{"formula": "HgMgS2", "sg": "I-42d", "xc": "DFT (PBEsol)", "remark": "doubtful", "average high-frequency dielectric constant": 6.224, "static refractive index n(0) averaged over directions": 2.495}
{"formula": "CrGa2N3", "sg": "C2/m", "xc": "PET-OMat-S (machine-learned potential)", "compression modulus [GPa]": 212}
{"formula": "CuRuTi2", "sg": "Fm-3m", "xc": "vdW-DF2", "V/N [Å3/atom]": 16}
{"formula": "θ-tantalum mononitride", "case": "+1.5% biaxial strain in the (10-10) plane, other dimensions held", "xc": "DFT (PBEsol)", "remark": "without LO-TO splitting", "highest-frequency Γ mode without LO–TO splitting [cm-1]": 512}
{"formula": "Al2NiTi", "sg": "P4/mmm", "xc": "DFT (PBEsol)", "ρ(300 K) [μΩ cm]": 14}
{"formula": "CmNi2", "sg": "Fd-3m", "xc": "DFT (r2SCAN)", "remark": "not the ground state", "density of states N(E) averaged over approximately E_F ± 0.2 eV [states/eV per atom]": 0.423, "degree of spin polarisation around E_F [%]": -2.22, "G_VRH [GPa]": 46.73, "Hill-averaged Young's modulus [GPa]": 125.0, "elastic stiffness coefficient c11 [GPa]": 177.9, "elastic stiffness coefficient c12 [GPa]": 103.9}
{"formula": "AsGe4P3", "sg": "I4mm", "xc": "MACE-MPA-0 (machine-learned potential)", "V/N [Å3/atom]": 19}
{"formula": "Cd3Mg2Se5", "sg": "I-4m2", "xc": "r²SCAN+rVV10", "V/N [Å3/atom]": 27}
{"formula": "B3Ca5FO9", "sg": "Cm", "case": "+0.75% uniaxial strain along [010]", "xc": "DFT (PBEsol)", "energy difference ΔE with respect to the unstrained lattice [meV per atom]": 0.272, "uniaxial normal stress (compression negative) [GPa]": 0.938}
{"formula": "Al2CdN4Si", "sg": "I-42m", "case": "at 10 GPa", "xc": "hybrid DFT (HSE06)", "computed direct gap E_g,dir [eV]": 4.755}
{"formula": "rock-salt ZnO", "sg": "Fm-3m", "case": "+1.5% uniaxial strain along [001]", "xc": "DFT (LDA)", "computed energy band gap [eV]": 0.8, "experiment": "unstrained ZnO (P63mc): band gap = 3.2 eV (bulk)"}
{"formula": "Br4Cl2CsLiSn", "sg": "C2", "xc": "hybrid DFT (HSE06)", "computed direct gap E_g,dir [eV]": 3.456}